{"formula": "rhombohedral LiScZr₂O₆", "sg": "R3, #146", "xc": "LDA", "theoretical band gap [eV]": 4.3}
{"formula": "rhombohedral Co₄MnVS₈", "sg": "R3m, #160", "xc": "PBEsol+DMFT", "largest lasting moment of a d shell in the paramagnet [μB]": 1.862, "largest instantaneous moment of a d shell [μB]": 2.573}
{"formula": "monoclinic RhNiCu₅", "sg": "Cm, #8", "xc": "HSE06", "theoretical band gap [eV]": 0.0}
{"formula": "monoclinic Os₂Ir", "sg": "C2/m, #12", "xc": "PET-OMat-S (machine-learned potential)", "lowest optical phonon at the zone centre (negative if imaginary) [cm⁻¹]": 97.96}